Calculated properties

We ran ωB97M-V//ωB97X-D3(BJ) on the gas-phase oxidative addition NbHCp2 + NH3 → NbH2(NH2)Cp2 and found that its Eckart tunneling factor at the highest transition state (100 °C, singlet path) is 3.4, its Eckart tunneling factor at the highest transition state (200 °C, singlet path) is 2, its Eckart tunneling factor at the highest transition state (300 °C, singlet path) is 1.6 and its Eckart tunneling factor at the highest transition state (400 °C, singlet path) is 1.4. When an O atom (bonded to 3 In and 1 Zn; 3.29 Å from the defect) at an O vacancy holding two H (charge +2; as one H on metal and a hydroxyl; the missing O was bonded to 4 In; nearest metals In at 1.9 Å, In at 2.0 Å, In at 2.4 Å, In at 2.6 Å and In at 3.3 Å) in indium zinc oxide (amorphous, 2 In per 1 Zn) is calculated with r2SCAN (remark: such values missed their lab check; a learned potential made the glass; includes a lasting rearrangement of the glass), the quadrupole coupling C_Q of ¹⁷O is 2.98 MHz and the field-gradient asymmetry η is 0.56. When amorphous indium gallium zinc oxide (In:Ga:Zn = 3:1:1 in atomic ratio) with interstitial chlorine is calculated with DD-PBE0 (remark: a learned potential made the glass; not checked against measurements; a lower hop is often missed; one hop doesn't show how mobile it is), the standard deviation over sites of the lowest single-hop barrier (charge -1, Cl moves to another place) is 0.53 eV. When thermal ALD of NiAl on Al-terminated NiAl(100) from Ni(iPr-amd)2, then AlH3(N(CH3)3) (doses: 10 Pa for 2 s then 100 Pa for 10 s, with 5 s purges, iPr-amd: N,N'-diisopropylacetamidinate) is calculated with a mean-field microkinetic model on r²SCAN+rVV10//rev-vdW-DF2 (worse than guessing on published processes) (remark: this model missed its lab check; the model has no sink for the precursor's carbon, so any that stays limits growth; the cycles deposit an excess of the co-reactant's metal, with solid AlN favoured; the co-reactant alone keeps depositing its own metal), the net Al growth per cycle (100 °C) is 1.4 atoms/nm², the net Ni growth per cycle (100 °C) is 0.0057 atoms/nm², the net Al growth per cycle (200 °C) is 1400 atoms/nm², the net Ni growth per cycle (200 °C) is 0.00 atoms/nm², the net Al growth per cycle (400 °C) is 8.3e+06 atoms/nm² and the net Ni growth per cycle (400 °C) is 0.023 atoms/nm². When an In atom (bonded to 5 O; 3.77 Å from the defect) at interstitial H (charge -1; as a hydroxyl; nearest metals Zn at 2.6 Å, Zn at 2.7 Å, In at 3.0 Å, Ga at 3.5 Å and In at 3.8 Å) in low-density a-InGaZnO4 (ρ = 4.75 g/cm³) is calculated with LAK on r²SCAN geometries (remark: such values missed their lab check, which had only other elements; a learned potential made the glass; the structure isn't a minimum in HSE06; metals trap two of the electrons, and in HSE06 such forms are almost never as stable as charge +1; includes a lasting rearrangement of the glass), the quadrupole coupling C_Q of ¹¹⁵In is 253 MHz. We ran LAK on r²SCAN geometries on an O atom (bonded to 2 In and 2 Ga at 1.95 to 2.31 Å) in amorphous In-Ga oxide (In:Ga = 2:1) (defect-free, quenched sample 5) (remark: such values missed their lab check; a learned potential made the glass) and found that its quadrupole coupling C_Q of ¹⁷O is 3.03 MHz. When a Si₂Ge≡Si• defect at a HfO2/SiO2 dielectric on Si0.75Ge0.25(001) pseudomorphic to Si (0.4 Å into the Si0.75Ge0.25 from interface 1, the upper (001) face of Si0.75Ge0.25 against SiO2, total charge 0, reaction: Si-H + HF → Si-F + H2) is calculated with r2SCAN (remark: one path at one site in one model; not checked against measurements), the forward barrier is 2.22 eV, the reverse barrier is 2.48 eV and the reaction energy (final less initial state) is -0.26 eV. When 3C-SiC (space group F-43m) doped with 1.5×10²¹ cm⁻³ Mg occupying 3.12% of the Si sites (neutral dopants in a periodic supercell, undoped r2SCAN lattice parameters, without SOC) is calculated with TASK on r²SCAN geometries (remark: not checked against measurements; its carriers are neither clearly free nor bound), the shift of the conduction band edge on doping (aligned at the host's cores) is 0.115 eV, the spectral weight kept by the conduction band edge is 98 %, the share of the conduction band edge on Mg is 0.7 % and the spin splitting of the conduction band edge (minority minus majority) is 0.003 eV. We ran rev-vdW-DF2 on the reaction Ti(N(CH3)2)3(Cp)* → Ti(CH3NCH2)(N(CH3)2)2(Cp)* + H* on Si-terminated C54-TiSi2(111) precovered with 8.8 Cl per nm² (1.82 nm² cell) (remark: this method missed its lab check on clean surfaces' barriers; the surface itself rearranges; counts from the reactant's rearranged layer; may include a further rebuilding of the surface; any barrier to entering the layer is left out; only an estimate, as no saddle converged) and found that its energy of the transition state relative to the gas-phase reactant is -0.44 eV. We ran TASK on nitrogen on the oxygen site near the interface of a-SiO2 on a-InGaZnO4 (1.3 Å into the a-InGaZnO4 from interface 1) (remark: one site in one model; the same calculation in HSE06 missed its lab check) and found that its transition level above valence band of amorphous InGaZnO4 (0/-1) is 1.32 eV. We ran RPBE on r²SCAN geometries on substitutional potassium on the zirconium site in ZrN (zirconium nitride) in Fm-3m, #225 (remark: not checked against measurements) and found that its solution energy (against bulk K and bulk Zr) is 4.54 eV. We ran ωB97M-V/SMD//B3LYP-D4 on the Si-Si bond oxidation of SiH3-SiH3 (silicon cluster model) by HO2⁻ in aqueous solution (2 additional explicit water molecules, 1 M etchant, stepwise oxidation) (remark: this method missed its lab check) and found that its electronic energy of the reactant complex relative to the separated reactants is -22.2 kJ/mol, its electronic energy of the first transition state relative to the separated reactants (Si-O forms) is -24.4 kJ/mol, its electronic energy of the intermediate relative to the separated reactants (with the bond whole) is -38.7 kJ/mol, its electronic energy of the second transition state relative to the separated reactants (Si-O forms, Si-Si breaks and O-O breaks) is 1.0 kJ/mol and its electronic energy of the product complex relative to the separated reactants is -553.9 kJ/mol. We ran r²SCAN molecular dynamics on the recoil ejection of TiO from the surface of initially bare TiN(100), then modified (added O: 8.4 per nm²) (kick along the outward normal to the group TiO as a whole with ligands that it shared with its neighbours, which has 1 Ti-N, 3 Ti-O and 1 O-Ti bonds to the surface and whose Ti lies 0.25 Å below the highest atom, 0.71 nm² cell at 0 K, one trajectory after a recoil of 16.47 eV) and found that its greatest force pulling the TiO back is 6.07 eV/Å, its rise of the TiO at the greatest force is 0.970 Å, its angle of its flight from the normal (as the TiO comes clear) is 26 degrees, its kinetic energy of its lateral motion (as the TiO comes clear) is 0.22 eV, its kinetic energy of its rotation and vibration (as the TiO comes clear) is 0.81 eV and its kinetic energy of the slab (as the TiO comes clear) is 1.68 eV. We ran rev-vdW-DF2 on an ordered monolayer of the alcohol C4H10O (R-OH → RO* + H*, R = butyl, H* on a surface anion) on clean h-La2O3(0001) surface (coverage 2.99 molecules nm⁻², 2 per surface cell) (remark: this kind of calculation missed its lab check; such tilts were far too large; includes a rearrangement of the surface) and found that its mean tilt of the tails from the surface normal is 67.5 degrees. We ran HSE06 on r²SCAN geometries on an O atom (bonded to 2 In and 1 Zn; 3.12 Å from the defect) at an O vacancy with one H 3.4 Å away (charge -1; as H on metal; the missing O was bonded to 3 In and 1 Zn; the metals nearest to the vacant site are Zn at 1.6 Å, In at 1.9 Å, In at 1.9 Å, In at 2.8 Å and In at 3.4 Å) in indium zinc oxide (amorphous, 1 In per 1 Zn) (remark: such values missed their lab check; a learned potential made the glass; it may ionize in a larger cell; metals trap two of the electrons, and in HSE06 such forms are almost never as stable as charge +1) and found that its quadrupole coupling C_Q of ¹⁷O is -6.46 MHz. When aqueous [MoO(C2O4)(OH)(H2O)2] (distorted octahedral, doublet, ligand bound by 2 carboxyl O; ligand, in any protonation state: oxalate) is calculated with B3LYP-D4/C-PCM with no outer waters, the highest harmonic wavenumber is 3830 cm-1. When a phosphorus–lithium defect pair (P_N–Li_Ga) in GaN (gallium nitride) (charge +1, spin 1/2, about C1 symmetry, nucleus: Ga with 4 N at 1.92 to 2.00 Å, 3.03 Å from the atom with the most spin) is calculated with DD-PBE0 on HSE06 geometries (remark: this charge is never the stable one; the isotropic part lacks core polarization), the isotropic ⁶⁹Ga hyperfine coupling a is 11.7 MHz and the axial ⁶⁹Ga hyperfine coupling b (A∥ = a + 2b) is 1.28 MHz. We ran r²SCAN+rVV10 on the reaction Cl* → Cl(g) (desorption of a radical) at a surface C atom on otherwise H-passivated C(111) diamond surface (H* on an C next to the site, 0.88 nm² cell) and found that its length of the C-Cl bond before it breaks is 1.87 Å. When the band of the rock of NH2 bonded to Si (6 modes per cell) at the reacting site before the step N-H* + HfBr4 → N-HfBr3* + HBr on (0001) face of beta-Si3N4 carrying 6.0 NH2 sites and 6.0 NH sites per nm² (1.5 nm² supercell) is calculated with r²SCAN+rVV10, the share of the named motion in the band is 79 %. We ran RPBE on a lone N ad-atom on Zn(0001) (remark: not checked against measurements) and found that its adsorption energy from the free atom (negative if bound) is -3.760 eV. We ran r²SCAN on HSE06 geometries on substitutional nitrogen on the oxygen site in zircon (ZrSiO4) (charge +2, spin 1/2, about C1 symmetry, nucleus: O with 1 Si at 1.60 Å and 2 Zr at 2.15 to 2.35 Å, 2.5 Å from the atom with the most spin) (remark: a lower, rearranged state exists; in a test radical the isotropic part was over 25% off the all-electron value) and found that its isotropic ¹⁷O hyperfine coupling a is -9.01 MHz and its axial ¹⁷O hyperfine coupling b (A∥ = a + 2b) is -9.43 MHz. When the band of the Si-N stretch of NH2 bonded to Si (one mode per cell) at the reacting site after the step NH3(g) → NH2* + H* (at two bonded surface atoms (bare Si and bare Si)) on otherwise H-passivated (110) surface of Si (1.3 nm² supercell) is calculated with PBEsol (remark: the product may have lower forms), the mean length of the stretching bonds is 1.738 Å. We ran transition-state theory on r²SCAN+rVV10 on the reaction Si-N + CH3OH → Si-OCH3 + H-N of one molecule with one Si-N bond in non-crystalline Si2N2O (one bond picked for low TS energy, r = 1.73 Å, attacked Si coordination: 1 O + 3 N, leaving N coordination: 3 Si (93°, 156° to the bond)) (remark: not checked against measurements; a learned potential made the glass; other bonds change too; may be several orders of magnitude too high; the attacked bond doesn't fully break; a higher saddle may lie on the way; no tunnelling or back reaction) and found that its log10 of the rate per bond in s⁻¹ (in equilibrium with the gas at 1 bar, 25 °C) is -12.5. When a gain peak (mostly the Si-O stretch of O bonded to In and Si) in the infrared difference spectrum (after less before, reacting groups only, field normal to the surface, 20 cm-1 line width) of the step In-O-H* + HfCl4 → In-O-HfCl3* + HCl (earlier: InMe3 binds at O-H and loses Me as CH4, then H2O replaces the grafted group's Me with OH, releasing CH4 (twice)) on α-cristobalite SiO2(101) with 4.9 single silanols per nm² (1.6 nm² cell) is calculated with r²SCAN+rVV10 (remark: such values missed their lab check in r2SCAN+rVV10; the product may have lower forms), the harmonic wavenumber is 1064 cm-1. We ran TASK on V_O with 2 N substituting for 2 adjacent O, near the amorphous Al2O3/amorphous InGaZn4O7 interface (0.1 Å into the a-Al2O3 from interface 1) (remark: one site in one model; a metastable level in HSE06; involves a charge at which two N have bonded as N2 or its anion; the defect moves or rebonds away from this site; includes a wider rearrangement of the stack; the same calculation in HSE06 missed its lab check) and found that its transition level above valence band of amorphous InGaZn4O7 (+3/+2) is 1.10 eV. When a surface Al atom (bonded to 5 O; 2.4 Å below the adsorbate-free surface's top heavy atom) beside intact adsorbed acetic acid on bare amorphous Al2O3 (coverage 0.90 per nm²) is calculated with r²SCAN+rVV10 (remark: one small patch, and a learned potential made the glass; at best metastable, as a reacted form is lower), the shortest bond length Al-O is 1.79 Å and the longest bond length Al-O is 1.97 Å. We ran G0W0@ωB97X-D3(BJ)//ωB97X-D3(BJ) on gaseous BH3(py) (name: trihydrido(pyridine)boron) (remark: not checked against measurements) and found that its binding energy of occupied level 14 (counted from the highest, with levels of like energy grouped) is 21.6 eV, its binding energy of occupied level 15 (counted from the highest, with levels of like energy grouped) is 25.2 eV, its binding energy of occupied level 16 (counted from the highest, with levels of like energy grouped) is 26.3 eV and its binding energy of occupied level 17 (counted from the highest, with levels of like energy grouped) is 30.5 eV. When layered hexagonal Al0.67Sc0.33N alloyed with Y (16.7% of the cation sublattice), flat layers imposed (wz (0001) in-plane lattice, ε∥ = +2%, 1 SQS, Al24Sc16Y8N48) is calculated with HSE06 on r²SCAN+rVV10 geometries (remark: this method missed its lab check), the calculated band gap (counting any defect levels) is 2.05 eV. We ran PBEsol ΔSCF on r²SCAN+rVV10 geometries on a surface Hf atom (bonded to 6 O, and to O of the adsorbate; 1.1 Å below the adsorbate-free surface's top heavy atom) beside reacted HCOOH (split into CHO2 (on Hf) and H (on O)) on bare monoclinic HfO2(001) (coverage 0.95 per nm²) (remark: its lab check passed, but had no case like this; the surface is metastable, as it has a lower form; its calibration, in a metal, may not carry over; other products may be lower; less sure for a transition metal in a compound) and found that its core-level Hf 4f7/2 binding energy (from the vacuum level of the adsorbate-free surface, calibrated to one measured line) is 22.07 eV. We ran PBEsol on a lone aluminum adatom at a B step on Al(111) whose edge has titanium in every second site (remark: the same calculation in r2SCAN+rVV10 missed its lab check on metal adatoms; the added element's arrangement is assumed) and found that its adsorption energy at the step's foot, from the free atom (negative if bound) is -3.816 eV. When the gas-phase reactant complex of ZnCl2 + CH3CH(CH3)OH -> Zn(CH3CH(CH3)O)Cl + HCl (protolysis) (S = 0) is calculated with PW6B95-D3(BJ)//ωB97X-D3(BJ) (remark: not checked against measurements), the enthalpy at 298 K relative to the separated reactants is -74.5 kJ/mol. When a Zn atom (bonded to 4 O at 1.89 to 2.07 Å) in amorphous indium gallium zinc oxide with an atomic ratio of In:Ga:Zn = 1:3:6 (melt-quench model no. 7, without defects) is calculated with LAK on r²SCAN geometries (remark: such values missed their lab check; a learned potential made the glass), the quadrupole coupling C_Q of ⁶⁷Zn is 15.6 MHz.